Compound	Symmetry	Case	Theory	Remark	Result	experimental value
Se₄TaW	P6̄m2, hexagonal	+1.5% equibiaxial strain in (0001)	rev-vdW-DF2	-	near-Fermi-level density of states (DOS, window half-width ≈ 0.2 eV) 0.436 states/eV per atom; strain energy 5.893 meV per atom; mean biaxial stress (tension positive) 3.026 GPa	-
Mg3Cd5Se2Te6	R3m	-	DFT-LDA	-	cell length a 4.447 Å; lattice parameter c 87.03 Å; density ρ 5.208 g/cm³; mean nearest-neighbour (NN) spacing 2.706 Å	-
C15 Al₂Sc	-	pressure: 2.5 GPa	r2SCAN meta-GGA	-	theoretical Eg 0.0 eV	Al2Sc (C15 (Cu2Mg type), Fd-3m) at ambient pressure: band gap = 0 eV (a metal, no gap)
C₃Nb₂Ta	Immm, orthorhombic	+1.5% equibiaxial strain in (001)	DFT (PBE)	-	distance from Ta to its farthest first-shell neighbor 2.271 Å; (001) out-of-plane strain -0.840 %	-
LaSO	Cmce	-1.5% uniaxial strain along [100]	PBEsol+D3(BJ)	-	electron band mass 0.63 m0	-
PdCuCoSn	Pmm2	-	PET-OMat-S (machine-learned potential)	-	V/N 15 Å³ per atom	-
Co3Cu3Sn2	R-3m	-	PET-OMat-S (machine-learned potential)	-	enthalpy of formation 0.1 eV per atom	-
Al2AsP	R3m	-	PET-OMAD-S (machine-learned potential)	-	V/N 22 Å³ per atom	-
GaS	-	sheet	DFT (PBE)	-	EA 3.8 eV	-
MoS₃SeW	P3m1, trigonal	-2.4% axial strain in the [0001] direction	GFN1-xTB (tight binding)	-	V/N 17 Å³ per atom	-
Ag₂AlCu₂	Immm, orthorhombic	+2.4% biaxial (100) strain at constant perpendicular cell length	EAM (force field)	-	strain energy 13.79 meV per atom; mean biaxial stress (tension positive) 5.680 GPa	-
PtSe₄Sn	P3̄m1, trigonal	-	DFT (PBE)	doubtful: it includes the strain energy of another functional's geometry	enthalpy of formation -0.3 eV per atom	-